Computed values

Q: What does r2SCAN+rVV10 give for AuLaKSb (space group #216)?
A: The formation energy from the elements is -0.78 eV atom⁻¹.

Q: What does r2SCAN meta-GGA give for CsVMo2O8 (space group P-3m1) (remark: the magnetic order is undecided)?
A: The maximum local magnetic moment is 1.39 Bohr magnetons and the magnetisation μ0M is 0.10 T.

Task: estimate the DFT-LDA result for ScDyNa₂Se₄ (space group #166).
Answer: average volume per atom 22.7 Å3/atom

Task: estimate the HSEsol result for Sr₂PI (space group #166).
Answer: calculated direct band gap 2.32 eV, calculated band-gap energy (incl. SOC) 2.17 eV, crystal density 4.11 g/cc and energy above the lowest-energy combination of other phases -71 meV/atom

Q: What does r2SCAN meta-GGA give for Zn₄Cu₃Ru₂Sc (space group #123)?
A: The average volume per atom is 13.5 Å3/atom.

Q: What does HSE06 hybrid DFT give for ZnLu₂SrO₅ (space group #140)?
A: The calculated energy gap is 5.02 eV.

Q: What does r2SCAN+rVV10 give for CaLiH₃ (space group #167)?
A: The magnetic moment is 0.00 μB/atom.

Q: What does r2SCANh give for SnCaNaK (space group #129)?
A: The magnetic moment is 0.00 μB/atom.

Q: What does HSE06 hybrid DFT give for TaMg₂N₃ (space group #12)?
A: The average volume per atom is 10.3 Å3/atom.

Q: What does HSEsol give for CdSiN₂ (space group #122)?
A: The calculated direct band gap is 3.67 eV, the crystal density is 6.09 g/cc and the energy above the lowest-energy combination of other phases is 54 meV/atom.

Q: What does HSE06 hybrid DFT give for PaLuRa₂O₆ (space group #12)?
A: The calculated energy gap is 5.35 eV.

Task: estimate the r2SCAN meta-GGA result for Rh₅Fe₃ (space group #229).
Answer: formation energy from the elements -0.07 eV atom⁻¹